First-principles data

ZrAgGa (P6̄m2); r²SCAN-L; density of states within about 0.2 eV of the Fermi level: 0.656 states/eV per atom; mean Fermi velocity: 3.781 10⁵ m/s
Ti₂Pt₃ (C2/m); r²SCAN+rVV10; density of states within about 0.2 eV of the Fermi level: 0.794 states/eV per atom
SrAuCuSi₂ (I4̄m2), +0.8% [001] uniaxial strain; DFT-HSE06; density of states within about 0.2 eV of the Fermi level: 0.261 states/eV per atom; energy relative to the unstrained cell: 0.590 meV/atom; uniaxial stress, positive in tension: 0.982 GPa
In3GaAs2Sb2 (C2/m); DFT-r2SCAN; density of states within about 0.2 eV of the Fermi level: 0.486 states/eV per atom